First-principles data

Crystal	Symmetry	Case	Functional	Remark	Result
ZB indium phosphide	-	(Be_In + V_P) complex, charge 0, Cs symmetry, local vibrational mode: the 4th highest of 9	DFT (r2SCAN)	may lie within the host's longitudinal optical band	angle of the motion from a ⟨111⟩ direction (for the defect's Be) 1 degrees
the reaction N2O* → NO* + N* on Ir(111) precovered with 7.8 Cl per nm²	-	1.03 nm² cell	r2SCAN+rVV10//rev-vdW-DF2	the same calculation in rev-vdW-DF2 missed its lab check on clean surfaces' barriers; the layer rearranges into a higher form than its reference, and a lower one may exist; the search may have missed a lower arrangement of the layer; an earlier saddle may be higher	reverse activation barrier from the separately adsorbed products 1.65 eV
α-cristobalite SiO2(101) surface with 4.9 single silanol groups per nm²	-	band of the wag of CH2 bonded to C and Ru (the higher in wavenumber of 2 such; one mode per cell) at the reacting site after the step O-H* + Ru(EtCp)(dmpd) → O-Ru(dmpd)* + EtCpH (dmpd = 2,4-dimethylpentadienyl), 1.6 nm² cell	DFT (PBEsol)	such values missed their lab check in r2SCAN+rVV10; the product may have lower forms	harmonic wavenumber 1023 cm-1
cobalt disilicide (CoSi2)	#225	Ar_i, Ar takes a site of Co and pushes that atom out, under 1 bar of Ar, if no compound forms	r2SCAN+rVV10 on rescaled r2SCAN geometries	not checked against measurements	log10 of the solubility in Ar atoms per host atom (100 °C) -107.0; log10 of the solubility in Ar atoms per host atom (400 °C) -62.1; log10 of the solubility in Ar atoms per host atom (800 °C) -41.3
decomposition of chemisorbed or physisorbed RuH2(PF3)4 to surface-bound RuH(PF3)4 and H on Al/Ru-terminated RuAl(110)	-	-	harmonic transition-state theory on r2SCAN+rVV10//rev-vdW-DF2	the same calculation in rev-vdW-DF2 missed its lab check on barriers; an earlier saddle may be higher; the slab's lower magnetic state isn't used; further bonds break past the saddle	log10 of the backward rate constant in s⁻¹ (300 °C, per site at unit coverages) -7.8; log10 of the reaction probability per collision from the gas (300 °C) 0.0
amorphous InGaZnO4 (cooled at 3 K/ps)	-	O atom (neighbours Ga at 1.96 Å (which has 4 O), In at 2.09 Å (5 O), In at 2.17 Å (5 O), Zn at 2.25 Å (5 O); 1.8 Å from the defect) at an O vacancy (charge +2; the missing O was bonded to 2 In and 1 Ga; nearest metals In at 2.0 Å, Ga at 2.1 Å, Ga at 2.5 Å, In at 2.7 Å and Ga at 3.3 Å), 1 eV broadening, energy scale calibrated to ZnO's measured peak	r2SCAN with a full core hole	such values missed their lab check; a learned potential made the glass	onset of the O K-edge absorption (where the cross-section reaches 0.25 Mb) 531.91 eV; centroid of the O K-edge absorption (over 528 to 548 eV) 538.54 eV; peak energy of the O K-edge absorption (1st of 2 peaks) 533.5 eV; peak energy of the O K-edge absorption (2nd of 2 peaks) 541.3 eV
amorphous In-Zn mixed oxide with a molar In-to-Zn ratio of 1:2	-	O atom (bonded to 1 In and 3 Zn; to 5 Zn without the defect; 3.77 Å from the defect) at interstitial H (charge -1; as a hydroxyl; nearest metals Zn at 2.5 Å, Zn at 2.5 Å, In at 2.7 Å, In at 2.9 Å and Zn at 3.0 Å)	DFT (r2SCAN)	such values missed their lab check; a learned potential made the glass; it may ionize in a larger cell; metals trap two of the electrons, and in HSE06 such forms are almost never as stable as charge +1; includes a lasting rearrangement of the glass	quadrupole coupling C_Q of ¹⁷O 2.10 MHz; field-gradient asymmetry η 0.39
homogeneous gas reaction in which RuOF4 and Al(CH3)2Cl swap ligands to yield RuOClF3 and Al(CH3)2F	-	-	ωB97X-D3(BJ)	-	reaction entropy at 298 K and 1 bar 13.3 J/(mol K); zero-point contribution to the reaction enthalpy -0.6 kJ/mol
transition state of the gas-phase protolysis TaH3Cp2 + HI → TaH2Cp2I + H2	-	singlet path	ωB97X-D3(BJ)	-	magnitude of the imaginary frequency 482 cm-1; Ta-H distance (additional bond between the two reactants) 2.69 Å; Ta-H Mayer bond order (additional bond between the two reactants) 0.14; total Hirshfeld charge on the first reactant's atoms 0.54 e
a-Si3N4 with F and NH (rearranged structure)	-	one impact of a neutral 35 eV Ar atom, incident along the normal, aimed at a point 0.1 Å from the middle of the widest gap between the top atoms, on a line that passes 0.24 Å from H 1.7 Å below the top and 0.37 Å from N 2.5 Å below the top, slab at 0 K, depths below the host's highest atom, negative above it	r2SCAN molecular dynamics	one trajectory, not a mean; a learned potential made the glass	gain in potential energy (at 1 fs) -0.05 eV; gain in potential energy (at 6 fs) 0.03 eV; gain in potential energy (at 11 fs) 1.11 eV; gain in potential energy (at 16 fs) 5.51 eV; gain in potential energy (at 21.5 fs) 11.12 eV; gain in potential energy (at 22.5 fs) 11.42 eV
Pr-doped monoclinic Hf0.5Zr0.5O2 (P21/c) with Pr on 18.8% of cation sites and charge-compensating vacancies on 4.69% of O sites	-	stress-free, one quasi-random Hf13Zr13Pr6O61 cell	DFT-LDA	not checked against measurements; 4f levels left out	computed band gap (counting any defect levels) 3.57 eV
amorphous In-Ga mixed oxide with a molar In-to-Ga ratio of 3:1	-	O atom (bonded to 4 In; 1.86 Å from the defect) at an O vacancy (charge +2; the missing O was bonded to 3 In and 1 Ga; nearest metals In at 2.0 Å, In at 2.0 Å, Ga at 2.2 Å, In at 2.6 Å and Ga at 3.7 Å)	LAK on r2SCAN geometries	such values missed their lab check; a learned potential made the glass	quadrupole coupling C_Q of ¹⁷O 2.06 MHz
amorphous 2:1:1 indium-gallium-zinc oxide	-	metal with a share of the trapped electrons at interstitial H (charge -1; with two electrons trapped on metals)	r2SCAN ΔSCF	not checked against measurements; a learned potential made the glass; without the cell's charged background, about 0.2 eV higher per unit of positive charge; most sites may ionize in a larger cell; some sites aren't minima in HSE06; most sites include a lasting rearrangement of the glass; most sites are probably less stable than at charge +1	core-level In 3d binding-energy shift (relative to its element's mean in the defect-free film, mean over 45 sites where that is In) -0.39 eV; core-level In 3d binding-energy shift (relative to its element's mean in the defect-free film, lowest of 45 sites where that is In) -0.96 eV; core-level In 3d binding-energy shift (relative to its element's mean in the defect-free film, highest of 45 sites where that is In) 0.18 eV; core-level In 3d binding-energy shift (relative to its element's mean in the defect-free film, mean over the 10 sites where it's bonded to 3 O) -0.29 eV; core-level In 3d binding-energy shift (relative to its element's mean in the defect-free film, mean over the 24 sites where it's bonded to 4 O) -0.39 eV; core-level In 3d binding-energy shift (relative to its element's mean in the defect-free film, mean over the 11 sites where it's bonded to 5 O) -0.50 eV
pristine Mo(110)	-	ordered monolayer of the alcohol C10H5F17O (R-OH → RO* + ½ H2, R = 1H,1H,2H,2H-perfluorodecyl), 2.38 molecules per nm², 1 per cell	rev-vdW-DF2	-	number of gauche bonds in the tails 0 per cell; mean number of bonds to the surface 3 per molecule; mean bond length from the molecule's O to the surface's Mo 2.20 Å
HI* → H* + I*, RhAl(110), Al/Rh-terminated, 7.9 P·nm⁻² pre-adsorbed	-	1.01 nm² cell	harmonic transition-state theory on rev-vdW-DF2	this method missed its lab check on clean surfaces' barriers; the surface itself rearranges; the layer rearranges into a lower form than its reference; the layer has a lower arrangement that the search missed; the search may have missed a lower arrangement of the layer; the products may have a lower form, or attract; no saddle, as the path falls straight to the products; may be too fast, as any rise to the separated fragments isn't counted; a reactant or product has no intact minimum	log10 of the backward rate constant in s⁻¹ (300 °C, per site at unit coverages) 9.4
monoclinic ZrO2(001) hydroxylated to 7.5 bridging OH/nm²	-	reaction O-Zr(C5H5)(NMe2)2* + H2O → O-Zr(C5H5)(NMe2)(OH)* + HNMe2 (co-reactant's ligand exchange; following O-H* + ZrCp(NMe2)3 → O-Zr(C5H5)(NMe2)2* + HNMe2; the grafted Zr is bonded to two O and one OH of the surface), 1.07 nm² cell	RPBE//r2SCAN+rVV10	r2SCAN+rVV10 missed its lab check on barriers; a higher saddle may lie on the way; the barrier may be largely the molecule's release from another site; the path ends above the lowest product, and the step's own rise may be far lower	overall barrier (largest rise from any state to a later one, desorption included) 0.88 eV
pristine W(110)	-	As atom (bonded to 3 H, and to W of the surface) of intact adsorbed AsH3, coverage 0.88 per nm²	PBEsol ΔSCF on r2SCAN+rVV10 geometries	not checked against measurements; at best metastable, as a reacted form is lower	core-level As 3d5/2 binding-energy shift (relative to As bonded to 3 H in gaseous AsH3, after adding the adsorbate-free surface's work function) -1.62 eV
Pca2_1 Hf0.5Zr0.5O2(111) ferroelectric capacitor with Ir(111) electrodes under short-circuit boundary conditions	-	6 cation planes thick, ordered alloy, fcc Ir strained to fit the film, abrupt single-domain model, polarization counted from cubic fluorite, with 1/2 O added and 1/2 H added for each outermost cation at its top interface, polarized toward the top interface	LDA on r2SCAN+rVV10 geometries	not checked against measurements	shift of the top interface's electron barrier from the stoichiometric interface's 0.58 eV
CH3N(C)CHCH(O)N(CH2)CH3(ads) → CH3N(C)CHCH(O)N(CH)CH3(ads) + H(ads) on the Co(0001) surface	-	-	rev-vdW-DF2	not checked against measurements	reaction energy (each species adsorbed separately) -0.07 eV
bare wurtzite ZnO(10-10)	-	ordered monolayer of the phosphonic acid C11H26NO3P (R-PO(OH)2 → RPO3H* + H*, R = 11-aminoundecyl, H* on a surface anion), 2.98 molecules per nm², 1 per cell	rev-vdW-DF2	not checked against measurements	reaction energy per molecule (from the uncoated surface and the gas, negative if favourable) -4.08 eV; reaction energy per area (from the uncoated surface and the gas, negative if favourable) -12.2 eV/nm²
wurtzite aluminum nitride	#186	(Mg_Al + Zn_Al) complex, charge 0, spin 1, about Cs symmetry, nucleus: Zn with 4 N at 1.93 to 2.13 Å, part of the defect, 2.06 Å from the atom with the most spin	hybrid DFT (HSE06)	the isotropic part lacks core polarization	isotropic ⁶⁷Zn hyperfine coupling a -61.8 MHz; axial ⁶⁷Zn hyperfine coupling b (A∥ = a + 2b) 3.83 MHz
wurtzite CdS (P63mc) with Al on 6.25% of the Cd sites (1.2×10²¹ cm⁻³)	-	periodic array of neutral dopants, at the undoped r2SCAN+rVV10 lattice, no spin-orbit coupling	TASK on r2SCAN geometries	not checked against measurements	number of free electrons per dopant 1
cobalt aluminide (CoAl)	#221	in biaxial tension in (110), equal strains in the plane, free along its normal	DFT (r2SCAN)	run without spin, though a magnetic state lies lower at the highest stress	mean in-plane true stress (at 12% biaxial strain) 26.7 GPa; mean in-plane true stress (at 13.1% biaxial strain) 27.0 GPa; mean in-plane true stress (at 14% biaxial strain) 26.8 GPa; mean in-plane true stress (at 15% biaxial strain) 26.3 GPa; mean in-plane true stress (at 16% biaxial strain) 25.6 GPa
pristine Al(111)	-	ordered monolayer of the thiol C11H24OS (R-SH → RS* + ½ H2, R = 11-hydroxyundecyl), 4.15 molecules per nm², 2 per cell	r2SCAN+rVV10 on rev-vdW-DF2 geometries	not checked against measurements	work function of the uncoated surface 4.15 eV
a regular Si-Si bond with added F near the interface of SiO2 on Si(001) (model 2)	-	1.9 Å into the Si from interface 1	hybrid DFT (HSE06)	one site in one model; the passivant doesn't stay bonded at the defect; the defect moves or rebonds away from this site; its rebonding leaves an atom further out short of a bond; not checked against measurements	binding energy (positive if bound) relative to interstitial F 7.2 Å into the Si (Fermi level at the CBM of Si) 1.21 eV
zirconium disilicide (ZrSi2)	#63	Ge_Si, the lowest of the inequivalent sites	PBEsol on r2SCAN geometries	not checked against measurements	solution energy (against bulk Ge and bulk Si) 0.11 eV
reaction Pt(CH3)3(Cp)* → Pt(CH2)(CH3)2(Cp)* + H* on Si-terminated PtSi(011) (axes b < a < c) precovered with 17.7 Pt per nm²	-	1.58 nm² cell	harmonic transition-state theory on r2SCAN+rVV10//rev-vdW-DF2	the same calculation in rev-vdW-DF2 missed its lab check on clean surfaces' barriers; the barrier may be far too high, as the path may not begin at the reactant's lowest pose; may be too fast, as any rise to the separated fragments isn't counted	log10 of the reaction probability per collision from the gas (300 °C) 0.0
Ge(111) surface with each topmost Ge atom bonded to one H atom	-	etch step (*Ge)GeHCl2 → *GeH + GeCl2(g) (GeCl2 leaving), 1.25 nm² cell	HSE06-D3(BJ)//r2SCAN+rVV10 with a CCSD(T) cluster correction	r2SCAN+rVV10 missed its lab check on barriers	activation barrier 1.83 eV
Si0.5Ge0.5(100)-2×1 with 1 ML of H (one on every dimer atom)	-	surface Ge atom (bonded to H and 2 Ge, and to In of the adsorbate; 0.1 Å above the adsorbate-free surface's top heavy atom) beside reacted InCl3 (inserted into a surface Ge-Si bond), coverage 0.82 per nm²	PBEsol ΔSCF on r2SCAN+rVV10 geometries	its lab check passed, but had no case like this; one random arrangement of the alloy; a 3p hole stands in for the 3d one; other products may be lower	core-level Ge 3d5/2 binding energy (from the vacuum level of the adsorbate-free surface, calibrated to one measured line) 33.83 eV; core-level Ge 3d5/2 binding-energy shift (relative to the substrate's own line) 0.15 eV
HiPr-amd adsorbed on Ni/Si-terminated NiSi(010) (axes b < a < c)	-	HiPr-amd: N,N'-diisopropylacetamidine	rev-vdW-DF2	this method missed its lab check	adsorption energy (negative if bound) -2.32 eV; formation energy (against CH4(g), NH3(g) and H2(g)) 4.37 eV
Nb4N3	#139	one O atom captured by the Nb monovacancy, the lowest of the inequivalent Nb sites, O next to 5 Nb, host N displaced off the lattice sites, including the vacancy's formation, O taken from H2O with release of H2, removed Nb referred to the pure element	PBEsol on rescaled r2SCAN geometries	not checked against measurements	solution energy (without zero-point energy) 0.62 eV; solution energy (with zero-point energy from r2SCAN) 0.39 eV
cubic lanthana	#206	Br_O	hybrid DFT (HSE06)	this charge state isn't settled	distance from the Br atom to its nearest neighbour, La (charge +1) 2.77 Å; displacement of the Br atom from the lattice site (charge +1) 0.62 Å; distance from the Br atom to its nearest neighbour, La (charge 0) 2.78 Å; displacement of the Br atom from the lattice site (charge 0) 0.61 Å